First-principles data

- Sr4CoNbO8 in Cmmm, No. 65: r2SCAN meta-GGA E_f(V_O) at the surface 4.03 eV
- CeTeO5 in C2/c, No. 15, element: O, face: (0 1 0): r2SCAN meta-GGA E_f(V_O) at the surface 0.31 eV
- MnV2O5 in Cmcm, element: O: r2SCAN+U E_f(V_O) at the surface 3.44 eV
- NaFeW2O8 in P2/c, No. 13: r2SCAN+U E_f(V_O) at the surface 3.53 eV
- MnFe3O5 in Cmcm, No. 63, element: O, u: Fe 4: r2SCAN+U with 4 eV on Fe E_f(V_O) at the surface 2.18 eV
- orthorhombic TbVO3: r2SCAN+U E_f(V_O) at the surface 5.14 eV